When the Ga$_{N}$ defect in α-GaN (total magnetic moment 1 μB for q = -1 and 0 μB for q = -2) is calculated with DD-r2SCAN (remark: such values missed their lab check), the energy released on relaxing charge state -1 from the equilibrium geometry of charge state -2 to its own is 0.53 eV, the Huang–Rhys factor S for relaxation in charge state -1 from the geometry of charge state -2 is 14, the effective phonon frequency ħΩ for charge state -1 in the -1/-2 configuration coordinate diagram is 32 meV, the energy released on relaxing charge state -2 from the equilibrium geometry of charge state -1 to its own is 0.54 eV, the Huang–Rhys factor S for relaxation in charge state -2 from the geometry of charge state -1 is 14 and the effective phonon frequency ħΩ for charge state -2 in the -1/-2 configuration coordinate diagram is 32 meV.

When the F$_{i}$-V$_{Si}$ complex in c-Si (total magnetic moment 0 μB for q = +1 and 1 μB for q = 0) is calculated with r²SCAN (remark: such values missed their lab check), the energy released on relaxing charge state +1 from the equilibrium geometry of charge state 0 to its own is 0.16 eV, the Huang–Rhys factor S for relaxation in charge state +1 from the geometry of charge state 0 is 13, the effective phonon frequency ħΩ for charge state +1 in the +1/0 configuration coordinate diagram is 12 meV, the energy released on relaxing charge state 0 from the equilibrium geometry of charge state +1 to its own is 0.05 eV, the Huang–Rhys factor S for relaxation in charge state 0 from the geometry of charge state +1 is 5.0 and the effective phonon frequency ħΩ for charge state 0 in the +1/0 configuration coordinate diagram is 10 meV.

When the Co$_{i}$ defect in α-Al$_{2}$O$_{3}$ (space group R-3c, rhombohedral) (total magnetic moment 0 μB for q = -1 and 1 μB for q = -2) is calculated with r²SCAN (remark: a lower electronic state was found; one charge would lose its carrier to a band; such values missed their lab check), the energy released on relaxing charge state -1 from the equilibrium geometry of charge state -2 to its own is 3.35 eV.

When Ta on Hf's site in HfO2 (space group Pca21) (net spin 2 μB at charge -1 and 1 μB at charge -2) is calculated with r²SCAN (remark: one charge is never the lowest (negative U); such values missed their lab check), the energy released on relaxing charge state -1 from the equilibrium geometry of charge state -2 to its own is 1.67 eV, the Huang–Rhys factor S for relaxation in charge state -1 from the geometry of charge state -2 is 68, the effective phonon frequency ħΩ for charge state -1 in the -1/-2 configuration coordinate diagram is 21 meV, the effective phonon frequency ħΩ for charge state -2 in the -1/-2 configuration coordinate diagram is 22 meV and the 0 K emission peak width (FWHM) for capture of a VBM hole by the -2 charge state is 0.45 eV.

We ran r²SCAN on the Ag$_{i}$ defect in 4H-SiC (space group P6$_{3}$mc, hexagonal) (spin-polarized, total moment 1 μB at charge state 0 and 0 μB at charge state -1, not the lowest-energy structure but a metastable one at charge state -1) (remark: one charge is never the lowest (negative U); such values missed their lab check) and found that its energy released on relaxing charge state 0 from the equilibrium geometry of charge state -1 to its own is 0.45 eV, its Huang–Rhys factor S for relaxation in charge state 0 from the geometry of charge state -1 is 10, its effective phonon frequency ħΩ for charge state 0 in the 0/-1 configuration coordinate diagram is 37 meV, its energy released on relaxing charge state -1 from the equilibrium geometry of charge state 0 to its own is 0.41 eV, its Huang–Rhys factor S for relaxation in charge state -1 from the geometry of charge state 0 is 9.1 and its effective phonon frequency ħΩ for charge state -1 in the 0/-1 configuration coordinate diagram is 38 meV.

We ran r²SCAN on the S$_{Ge}$ defect in diamond-cubic Ge (total magnetic moment 0 μB for q = +2 and 1 μB for q = +1) (remark: such values missed their lab check) and found that its energy released on relaxing charge state +2 from the equilibrium geometry of charge state +1 to its own is 0.02 eV, its Huang–Rhys factor S for relaxation in charge state +2 from the geometry of charge state +1 is 0.99, its effective phonon frequency ħΩ for charge state +2 in the +2/+1 configuration coordinate diagram is 20 meV, its energy released on relaxing charge state +1 from the equilibrium geometry of charge state +2 to its own is 0.02 eV, its Huang–Rhys factor S for relaxation in charge state +1 from the geometry of charge state +2 is 0.96 and its effective phonon frequency ħΩ for charge state +1 in the +2/+1 configuration coordinate diagram is 20 meV.

When interstitial C in β-Si3N4 (space group P63/m) (net spin 0 μB at charge +4 and 1 μB at charge +3) is calculated with DD-r2SCAN (remark: an unsure charge correction; such values missed their lab check), the energy released on relaxing charge state +4 from the equilibrium geometry of charge state +3 to its own is 1.53 eV, the Huang–Rhys factor S for relaxation in charge state +4 from the geometry of charge state +3 is 19, the effective phonon frequency ħΩ for charge state +4 in the +4/+3 configuration coordinate diagram is 78 meV, the energy released on relaxing charge state +3 from the equilibrium geometry of charge state +4 to its own is 1.27 eV, the Huang–Rhys factor S for relaxation in charge state +3 from the geometry of charge state +4 is 16 and the effective phonon frequency ħΩ for charge state +3 in the +4/+3 configuration coordinate diagram is 74 meV.

When the V$_{Ga}$ defect in InGaZnO$_{4}$ (space group P2/m, monoclinic) (ordered cation arrangement, net magnetization 1 μB (q = 0), 0 μB (q = -1)) is calculated with r²SCAN (remark: one charge is never the lowest (negative U); the same atoms are lower as another defect; the spin is unsure; such values missed their lab check), the energy released on relaxing charge state 0 from the equilibrium geometry of charge state -1 to its own is 0.70 eV, the Huang–Rhys factor S for relaxation in charge state 0 from the geometry of charge state -1 is 27, the effective phonon frequency ħΩ for charge state 0 in the 0/-1 configuration coordinate diagram is 18 meV, the energy released on relaxing charge state -1 from the equilibrium geometry of charge state 0 to its own is 1.34 eV, the Huang–Rhys factor S for relaxation in charge state -1 from the geometry of charge state 0 is 57 and the effective phonon frequency ħΩ for charge state -1 in the 0/-1 configuration coordinate diagram is 20 meV.

When Ga on Si's site next to interstitial H in α-quartz SiO2 (space group P3221) (net spin 0 μB at charge 0 and 1 μB at charge -1) is calculated with HSE (remark: it has rearranged away from the named sites; one charge is never the lowest (negative U); from an extrapolated curve; such values missed their lab check), the energy released on relaxing charge state -1 from the equilibrium geometry of charge state 0 to its own is 2.81 eV.

We ran DD-r2SCAN on a vacancy of Zr in monoclinic ZrO2 (space group P21/c) (net spin 0 μB at charge -2 and 1 μB at charge -3, in a metastable form at charge -2) (remark: one charge is never the lowest (negative U); a lower electronic state was found; such values missed their lab check) and found that its energy released on relaxing charge state -2 from the equilibrium geometry of charge state -3 to its own is 2.51 eV and its energy released on relaxing charge state -3 from the equilibrium geometry of charge state -2 to its own is 4.35 eV.